Formula & Symmetry & Theory & Calculated band gap [eV] & lab value \\
\hline
rocksalt SrO & - & r²SCAN & 3.80 & band gap = 6.0 eV (NaCl type, approximate) \\
tetragonal Ni$_2$InSn & P4/mmm & LDA & 0.00 & - \\
rhombohedral K$_2$BaSrI$_6$ & R3 & r²SCAN0 & 6.09 & - \\
monoclinic Ti$_4$InGa & C2/m & HSE & 0.00 & - \\